Computed values

The reaction O-H* + SiH3(NiPr2) → O-SiH2(NiPr2)* + H2 (SiH3(NiPr2) = (diisopropylamino)silane) on SiOCH model surface of methylated a-SiO₂ (2.8 Si-CH₃/nm², 1.4 OH/nm²) (1.45 nm² surface unit cell, gas-phase pressure of 10 Pa) was studied in transition-state theory on ωB97M-V//r2SCAN+rVV10 (remark: r2SCAN+rVV10 missed its lab check on sticking probabilities; one patch of a glass that a learned potential made; the slab may have a lower form; with estimated vibrations), where its log k (base 10, k in s⁻¹) for the surface reaction from the adsorbed state at 250 °C equals -4.0. The band of the Si-O stretch of OH bonded to Si (one mode per cell) at the reacting site before the step O-H* + MoO2Cl2 → O-MoO2Cl* + HCl on OH/H-terminated Si(100)-(2×1) (one of each per dimer, all OH on the same side of the dimer row) (lateral cell size 1.2 nm²) was studied in rev-vdW-DF2, where its harmonic wavenumber equals 776 cm-1. the gas-phase oxidative addition Pt(CH3)2(cod) + CH4 → PtH(CH3)3(cod) (cod: 1,5-cyclooctadiene) was studied in PW6B95-D3(BJ)//ωB97X-D3(BJ) (remark: the same calculation in ωB97M-V missed its lab check on activation energies), where its enthalpy of the singlet transition state relative to the separated reactants at 298 K equals 216.7 kJ/mol. Within PBEsol + Landauer transport, F at the Σ5 (001) twist grain boundary in bcc Mo (interstitial, 2.01 solute atoms per nm²) (remark: the same calculation in r2SCAN missed its lab check on pure metals' clean boundaries; may not be converged) is found to have an excess specific resistance relative to the clean boundary of 0.24 fΩ m², a specific resistance of 1.31 fΩ m², an electron reflection coefficient R (mean) of 62.5 % and a Landauer conductance per unit area of 0.4775 ×10¹⁵ S/m². Y/Ta co-substituted Pca2₁ ZrO₂ (Y on 3.12% of cation sites, Ta on 3.12% of cation sites) (stress-free, Zr₃₀YTaO₆₄ SQS supercell, one configuration) was studied in r2SCAN+rVV10 (remark: not checked against measurements), where its a equals 5.273 Å, its cell parameter b equals 5.065 Å and its cell length c equals 5.087 Å. An O atom (of a hydroxyl; neighbours Zn at 1.96 Å (which has 4 O), Zn at 2.02 Å (4 O), In at 2.52 Å (5 O); H at 0.963 Å; 0.96 Å from the defect) at interstitial H (charge +1; as a hydroxyl; nearest metals Zn at 2.6 Å, Zn at 2.6 Å and In at 3.1 Å) in amorphous InGaZnO4 of low density (4.75 g/cm³) (1 eV broadening, energy scale calibrated to ZnO's measured peak) was studied in r2SCAN with half a core hole (remark: such values missed their lab check; a learned potential made the glass), where its leading-edge position of the O K-edge XAS at σ_abs = 0.25 Mb equals 534.31 eV, its O K-edge XAS centroid (528–548 eV) equals 539.84 eV and its photon energy at the only peak of the oxygen K-edge X-ray absorption spectrum equals 536.7 eV. Within transition-state theory on r2SCAN+rVV10, tricarbonyl(trimethylenemethane)ruthenium adsorbed on a full inhibitor layer of butanal (bound by butanal → C4H7O* + H*; 3.8 per nm²) on bare TiSi₂ (C54) (001) (1.57 nm² surface unit cell, gas-phase pressure of 10 Pa) (remark: not checked against measurements; the inhibitors move aside, over an unknown barrier; the slab has a lower form; with estimated vibrations) is found to have a log10 θ_mol,eq (fractional, non-reactive) at 250 °C of -8.2. the gas-phase dissociative ionization e⁻ + RuO2Br → RuOBr⁺ + O + 2 e⁻ was studied in CCSD(T)//ωB97X-D3(BJ) (remark: not checked against measurements; some of this molecule's thresholds have a large triples correction; a ground state's spin is unsure), where its thermochemical threshold at 0 K equals 14.10 eV. Within CCSD(T)//ωB97X-D3(BJ), the gas-phase ion-pair formation e⁻ + Si(OMe)(OEt) → Si(OEt)⁺ + OCH3⁻ + e⁻ (remark: not checked against measurements) is found to have a thermochemical threshold at 0 K of 9.36 eV. Within HSE06 on r2SCAN+rVV10 geometries, a free-standing (011) slab of monoclinic (P21/c) ZrO₂ with 4 cation layers (uncovered surfaces) (remark: not checked against measurements; the k-mesh can miss a band edge) is found to have an ionisation potential averaged over the two faces of 7.09 eV, a depth of the conduction band minimum below the vacuum level, averaged over both faces of 1.75 eV and a computed bandgap energy (counting any surface states) of 5.33 eV. Within RPBE on PBEsol geometries, substitutional Ag on the Ir site at the 1/2⟨110⟩ 60° dislocation in cubic iridium (space group No. 225) (Burgers vector b = 1/2⟨110⟩, ξ = ⟨110⟩, glide on (111), linear defect density of 1 per 8.1 Å) (remark: the same calculation in r2SCAN missed its lab check in other metals) is found to have a binding energy to the dislocation (positive = attractive) of 0.83 eV. A surface O atom (bonded to H and Hf, and to W of the adsorbate; donating an H bond to O; 0.1 Å above the adsorbate-free surface's top heavy atom) beside intact adsorbed WF6 on surface-hydroxylated m-HfO₂(1̄11) (2.3 OH_t and 2.3 OH_br per nm²) (adsorbed at an areal density of 0.76/nm²) was studied in r2SCAN+rVV10, where its O-H bond distance equals 0.98 Å, its O-Hf bond distance equals 2.29 Å, its r(O_surf–W_ads) equals 1.95 Å and its hydrogen-bond distance from the donated H to the O acceptor equals 1.82 Å. Within r2SCAN+rVV10, a ferroelectric Pca2_1 Hf₀.₅Zr₀.₅O₂(001) film sandwiched between W(110) electrodes under short-circuit conditions (8 cation planes thick, ordered alloy, bcc W strained to fit the film, abrupt single-domain model, polarization counted from cubic fluorite, with 1/2 O removed and 1/2 F added for each outermost cation at its top interface, polarized away from the top interface, planes counted from the interface that the polarization points away from) (remark: not checked against measurements) is found to have an avg. cation Bader charge, cation plane no. 1 of 2.46 e, an avg. cation Bader charge, cation plane no. 2 of 2.67 e, an avg. cation Bader charge, cation plane no. 3 of 2.67 e, an avg. cation Bader charge, cation plane no. 4 of 2.67 e, an avg. cation Bader charge, cation plane no. 5 of 2.67 e and an avg. cation Bader charge, cation plane no. 6 of 2.67 e. Within optB88-vdW//PBE0-D3(BJ), the gas-phase reaction Al(C2H5)2(hfac) → Al(C2H5)(hfac) + C2H5 (hfac: hexafluoroacetylacetonate) (remark: not checked against measurements) is found to have an enthalpy of reaction at 298 K of 228.1 kJ/mol. Within r2SCAN+rVV10, the removal of one surface atom as SiF(g) on Si0.5Ge0.5(100)-(2×1), with one Cl on each dimer atom, after replacing 0.8 Cl per nm² by F (1.23 nm² cell) (remark: not checked against measurements; an upper bound; one random arrangement of the alloy) is found to have a lowest removal energy found among the sites, with any ligands supplied by the surface of 5.62 eV. Within r2SCAN with semicore states, an O atom (bonded to 4 In at 2.19 to 2.25 Å) in amorphous ternary oxide containing indium and zinc in a mole ratio of 5 to 1 (no defects, quench #2) (remark: such values missed their lab check; a learned potential made the glass; the sign means little, as η is near 1) is found to have a ¹⁷O QCC (C_Q) of -1.40 MHz. Within PBEsol ΔSCF on r2SCAN+rVV10 geometries, an O atom (in C8H10O2Ru; bonded to C; one of 2 alike) of the adsorbed product of the step Ru(dmbd)(CO)3 → Ru(dmbd)(CO)2* + CO* (dmbd = 2,3-dimethylbutadiene) on clean (111) surface of platinum (adsorbed at an areal density of 0.94/nm²) (remark: not checked against measurements; the program warned about the relaxation's electronic state; the product may have lower forms) is found to have an O 1s CLS after adding the surface's pre-adsorption work function (ref. O bonded to C in Ru(dmbd)(CO)₃ gas) of -2.25 eV. Vacancy-mediated germanium diffusion in cubic ruthenium aluminide (space group No. 221) (replacing aluminum, with an aluminum-site vacancy as its partner) was studied in r2SCAN (remark: not checked against measurements; a structure wasn't relaxed in its final electronic state; the vacancy wasn't relaxed in its final electronic state), where its solute–vacancy binding energy (positive = attractive) equals 0.12 eV. the gas-phase reaction GaH2(NHMe) → GaH + MeNH2 was studied in transition-state theory on ωB97M(2)//PBE0-D3(BJ) (remark: not checked against measurements), where its common logarithm of the unimolecular rate coefficient in the high-pressure limit (s⁻¹), 200 °C equals -16.0, its common logarithm of the unimolecular rate coefficient in the high-pressure limit (s⁻¹), 300 °C equals -10.9 and its common logarithm of the unimolecular rate coefficient in the high-pressure limit (s⁻¹), 400 °C equals -7.3. Gd on Si's site in 4H-SiC (space group P63mc) (4H polytype, quasi-cubic (k) Si site, charge -1, no free-carrier scattering, 1e20 defects/cm³) was studied in PBEsol (partly with r2SCAN force constants) + T-matrix and Boltzmann transport (remark: the same calculation in r2SCAN missed its lab check on dopants that give free carriers; the defect's scattering is probably a little low; from a small supercell, whose images affect the defect strongly), where its average rate of phonon scattering by defects at 2 THz equals 11 ns⁻¹, its average rate of phonon scattering by defects at 3 THz equals 1100 ns⁻¹, its average rate of phonon scattering by defects at 4 THz equals 92 ns⁻¹, its average rate of phonon scattering by defects at 6 THz equals 62 ns⁻¹, its average rate of phonon scattering by defects at 8 THz equals 94 ns⁻¹ and its average rate of phonon scattering by defects at 12 THz equals 91 ns⁻¹. Within ωB97M-V//ωB97X-D3(BJ), the Cu(NH₂)⁻ + F dissociation channel of electron attachment to an isolated CuF(NH₂) molecule (remark: not checked against measurements; the double hybrid and the other functionals disagree) is found to have a thermochemical threshold at 0 K of 3.60 eV. The reaction N-H* + Ru(PhEt)(Et-chd) → N-Ru(Et-chd)(PhEt·H)* (Ru(PhEt)(Et-chd) = (1-ethyl-1,4-cyclohexadiene)(ethylbenzene)ruthenium) at a full inhibitor layer of acetic acid (bound by AcOH + NH2* → C2H3O2* + NH3; 4.3 per nm²), less one molecule per cell, on amorphous Si3N4 with 4.3 NH2 and 4.3 NH per nm² (1.16 nm² cell) was studied in rev-vdW-DF2//r2SCAN+rVV10 (remark: not checked against measurements; its edge-sharing tetrahedra may be unusually reactive; one patch of a glass that a learned potential made; the slab has a lower form), where its energy change of reaction from isolated reactants to adsorbed products equals 1.08 eV. A surface Rh atom (bonded to 9 Rh, and to O of the adsorbate; 0.1 Å above the adsorbate-free surface's top heavy atom) beside intact adsorbed SOCl2 on clean (111) surface of rhodium (adsorbed at an areal density of 1.01/nm²) was studied in r2SCAN ΔSCF on r2SCAN+rVV10 geometries (remark: at best metastable, as a reacted form is lower), where its Rh 3d5/2 core-level binding energy (CLBE, Fermi-level reference, aligned to one measured peak) equals 306.93 eV, its Rh 3d5/2 relative binding energy (substrate line set to zero) equals -0.29 eV, its initial-state Rh 3d5/2 chemical shift referenced to the substrate signal equals -0.33 eV and its Rh 3d5/2 XPS shift due to final-state effects, measured from the substrate's own peak equals 0.04 eV. layer-ordered wurtzite GaN with Sc on 33.3% of cation sites, filling one basal plane after the next adjacent one (stress-free Ga₃₂Sc₁₆N₄₈ supercell, lowest-barrier unconstrained polarization reversal pathway found in 48 f.u.) was studied in LDA (remark: not checked against measurements), where its polarization switching barrier equals 76.8 meV per formula unit. Within DD-PBE0 on r2SCAN geometries, Zn interstitial in a-TiO₂ (q = +2 e, Fermi level in mid-gap, arithmetic mean over the global-minimum sites of the cells) (remark: not checked against measurements; a learned potential made the glass) is found to have an insertion energy relative to an isolated Zn atom of -3.88 eV. electron-impact cracking of AlCl₃(NH₃) gas to AlCl₃⁺ + NH₃ + 2e⁻ was studied in B2GP-PLYP-D3(BJ)//ωB97X-D3(BJ) (remark: not checked against measurements), where its thermochemical threshold at 0 K equals 12.97 eV. Within B2GP-PLYP-D3(BJ)//ωB97X-D3(BJ), gaseous Ir(C2H4)2 (name: bis(ethylene)iridium) (remark: not checked against measurements) is found to have an ionization energy without geometry relaxation of 7.65 eV, an AEA of 0.94 eV and a vertical photodetachment energy of the anion of 1.48 eV. Within PBEsol, an interstitial O atom at the Σ11 (113)[11̄0] symmetric tilt boundary of fluorite-structured NiSi₂ (1 solute atom per 0.72 nm²) (remark: not checked against measurements) is found to have a free-surface minus interface segregation energy per solute atom (Rice-Wang, negative = embrittling), with the most stable site on either fracture surface of -0.68 eV. the reaction Ta(N(CH3)2)(NH3)* → Ta(N(CH3)2)* + NH3* on N-terminated ε-TaN(10-11) was studied in RPBE//rev-vdW-DF2, where its activation energy (Ea) relative to the adsorbed reactant state equals 0.65 eV. an isolated Cr⁰–Ag⁰ atom pair (lowest-energy state found, with respect to the isolated atoms) was studied in scalar-relativistic Hartree-Fock (remark: not checked against measurements), where its E_int at R = 0.6 Å equals 1021.9 eV, its E_int at R = 0.7 Å equals 567.6 eV, its E_int at R = 0.8 Å equals 332.9 eV, its E_int at R = 0.9 Å equals 205.5 eV, its E_int at R = 1 Å equals 131.7 eV and its E_int at R = 1.1 Å equals 86.91 eV. Within r2SCAN+rVV10, layered hexagonal Al₀.₆₇Sc₀.₃₃N (layers constrained to be planar) doped with 6.25% Ca on the cation sublattice and charge-compensated by 2.08% vacancies on the N sublattice (stress-free, Al₂₉Sc₁₆Ca₃N₄₇ SQS supercell, one configuration) (remark: not checked against measurements) is found to have an a of 3.488 Å and a cell length c of 4.305 Å. The jump of one solute Sn atom into a neighboring Ta vacancy in Ta (space group Im-3m) (2.86 Å jump with fractional vector 0.5, 0.5, 0.5) was studied in RPBE + a wind-force scattering model (remark: the same calculation in r2SCAN missed its lab check; its sign is often wrong in transition metals), where its K (= Z*w·ρ, j ∥ jump direction, negative along the electron flow) equals 103 micro-ohm cm.